compound & space group & theory & ΔE_f [eV per atom] & experiment \\
\hline
Na₃GdAt₆ & C2, No. 5 & r²SCAN+rVV10 & -1.27 & - \\
Mg₄In₃Ga₂ & C2/m, No. 12 & r2SCAN & -0.11 & - \\
Rb₂SrCl₄ & Pbam, No. 55 & r²SCAN+rVV10 & -2.56 & - \\
Ni₂VSn & C2/m, No. 12 & r2SCAN & -0.13 & - \\
Tl₆NpCl₁₂ & P-1, No. 2 & r²SCAN+U & -1.36 & - \\
Cs₃SrZn₂F₉ & P-3m1, No. 164 & r2SCAN & -3.08 & - \\
YZrNi2P2 & P63/mmc & r2SCAN & -1.31 & - \\
Mg(HSeO3)2 & P21/c & r2SCAN & -1.32 & - \\
LuMn₂O₅ & Pbam, No. 55 & r²SCAN+U & -2.65 & - \\
Ag₂S & P4/nmm, No. 129 & r2SCAN & -0.11 & Ag2S (α orthorhombic, P21/c): formation enthalpy = -32.59 kJ/mol (298.15 K) \\
Sr₆N₃BrF₂ & P-3m1, No. 164 & r2SCAN & -1.88 & - \\
Sc₃Mo & Pnma, No. 62 & r2SCAN & 0.12 & - \\
CoPtAsO6 & P-31c & r²SCAN+U & -1.09 & - \\
Na₂LiNp₃Se₆ & C2/m, No. 12 & r²SCAN+rVV10 & -1.72 & - \\
ordered CaMg₀.₅Zn₁.₅ & R-3m, No. 166 & r2SCAN & -0.22 & - \\
Sc3Co7Zn2 & R-3m & r2SCAN & -0.22 & - \\